DFT results

Within r²SCAN with semicore states, an O atom (bonded to 1 Ga and 3 Zn at 1.83 to 2.23 Å) in low-density amorphous structure of InGaZnO₄ at 5.53 grams per cubic centimetre (defect-free, quenched sample 5) (remark: such values missed their lab check; a learned potential made the glass) is found to have a C_Q(¹⁷O) of -2.40 MHz.
Within r²SCAN with HSE06 band edges, substitutional rhenium on the zinc site in wurtzite zinc(II) oxide (in the growth that favours it most, with chemical potentials relative to the elements of 0 eV for Re and -0.82 eV for Zn) (remark: an unsure finite-size correction; not checked against measurements) is found to have an E_form at the VBM (q = +4) of -3.30 eV, an E_form at the VBM (q = +3) of -3.14 eV and a formation energy ΔE_f with the Fermi level at the center of the bandgap of 0.68 eV.